First-principles data

| Compound | Symmetry | Functional | Result |
|---|---|---|---|
| Sc4MgC2S | P-6m2, no. 187 | r2SCAN meta-GGA | D(EF) 0.31 per eV per atom |
| GaNbO4 | I41md | r2SCAN meta-GGA | electron effective mass in the ab plane 1.9 m_e; electron effective mass along c 0.68 m_e |